Computed values

Formula, Space group, Functional, Result
ZrNbO4, I41md, r2SCAN meta-GGA, Zr 4d partial density of states at the Fermi level per eV per Zr atom 0.15; Nb 4d partial density of states at the Fermi level per eV per Nb atom 1.54; O 2p partial density of states at the Fermi level per eV per O atom 0.083
Y₂Pd₅Ge₂, #123, r2SCAN meta-GGA, Y 4d partial density of states at the Fermi level per eV per Y atom 0.38; Pd 4d partial density of states at the Fermi level per eV per Pd atom 0.20; Ge 4s partial density of states at the Fermi level per eV per Ge atom 0.013; Ge 4p partial density of states at the Fermi level per eV per Ge atom 0.40